Crystal, Symmetry, Functional, Shear modulus (VRH average) [GPa], Modulus of elasticity (Hill average) [GPa], C11 [GPa], C12 [GPa], C44 [GPa], Maximum local spin moment [μB]
K2NaCrH6, #225, PBEsol, 21.32, 51.33, 53.27, 16.66, 23.61, 2.875